DFT results

formula; space group; theory; remark; result
high-BaSi2O5; -; r2SCAN0; without LO-TO splitting; highest zone-center phonon frequency 1219 cm⁻¹
Sc3Fe2Si3; Cmcm, no. 63; r²SCAN; -; formation energy -0.68 eV per atom